Simulation summary

| formula | system | method | remark | enthalpy at 298 K relative to the separated reactants [kJ/mol] |
|---|---|---|---|---|
| reactant complex (RC) of the oxidative addition RhCl(CO)(g) + PH3(g) → RhH(PH2)Cl(CO)(g) | triplet electronic state | PW6B95-D3(BJ)//ωB97X-D3(BJ) | not checked against measurements | -86.7 |
| product complex for the gas-phase ligand-exchange reaction RhCl(PF3)2 + SiH(CH3)3 → RhH(PF3)2 + SiCl(CH3)3 | in the singlet electronic state | r2SCAN-D4//ωB97X-D3(BJ) | not checked against measurements | -101.4 |
| product complex of the gas-phase protolysis Cu(hfac)(cod) + HCl → Cu(cod)Cl + Hhfac | singlet; Hhfac: hexafluoroacetylacetone (enol), cod: 1,5-cyclooctadiene, hfac: hexafluoroacetylacetonate | ωB97M-V//ωB97X-D3(BJ) | not checked against measurements | -27.7 |
| reactant adduct in the vapor-phase ligand-exchange step MoBr4 + SiH2I2 → MoBr3I + SiH2BrI | triplet electronic state | PBE0-D3(BJ)//ωB97X-D3(BJ) | not checked against measurements | -19.5 |